DFT results

r2SCAN meta-GGA gives Ti$_{2}$Pd$_{3}$Al (P2/m) a magnitude of the Al quadrupole coupling constant of 4.87 MHz and a highest nuclear quadrupole resonance frequency of aluminum of 1.44 MHz.
r2SCAN meta-GGA gives the 197Au Mössbauer effect in VPd$_{5}$Au$_{2}$ (Pbam) an Au quadrupole splitting of -0.71 mm/s, a V$_{zz}$ at the Au nucleus of -6.70 ×10²¹ V/m² and an Au quadrupolar asymmetry parameter η$_{Q}$ of 0.09.
r2SCAN+rVV10 with HSE06 band edges predicts that Fe on Te's site in Bi6TeO12 (R-3) (remark: further charges may be stable) has a charge-state transition level (−3/−5) under the CBM of 0.70 eV.
r2SCAN+U predicts that HgMn$_{3}$O$_{7}$ (R-3) has a V$_{zz}$ at the Hg nucleus of -26.5 ×10²¹ V/m², a Hg quadrupolar asymmetry parameter η$_{Q}$ of 0.00, a magnitude of the Hg quadrupole coupling constant of 248 MHz, a highest nuclear quadrupole resonance frequency of mercury of 124 MHz and a V$_{zz}$ at the Mn nucleus of 1.73 ×10²¹ V/m².
r2SCAN + spin-orbit coupling predicts that CaSc$_{2}$Co$_{9}$ (R-3m) has a Ca orbital magnetic moment (spin quantization axis along c) of -0.007 μ_B, a Sc orbital magnetic moment (spin quantization axis along c) of -0.021 μ_B and an orbital moment of Sc for a-axis magnetisation of -0.013 μ_B.
r2SCAN meta-GGA predicts that Pd8Au2B (Imm2) has a V$_{zz}$ at the Au nucleus of 1.50 ×10²¹ V/m², an Au quadrupolar asymmetry parameter η$_{Q}$ of 0.34, a magnitude of the Au quadrupole coupling constant of 19.9 MHz and a highest nuclear quadrupole resonance frequency of gold of 10.1 MHz.
HSE06 hybrid DFT predicts that a Hf-on-Ga substitution paired with a vacancy on the O sublattice (HfGa–VO) in beta-Ga$_{2}$O$_{3}$ (remark: Hf_Ga–v_O(+3) is lower with its parts further apart) has a charge-state transition level (+3/+1) referenced to the VBM of 2.47 eV and a charge-state transition level (+3/+1) under the CBM of 1.73 eV.
r2SCAN+rVV10 with HSE06 band edges predicts that a Li-on-Mo substitution (LiMo) in 2H-MoS$_{2}$ (P6$_{3}$/mmc) (in the growth that favours it most) has a defect formation energy of the -2 charge state for E$_{F}$ at the valence band edge of 5.08 eV and a defect formation energy of the -3 charge state for E$_{F}$ at the valence band edge of 6.51 eV.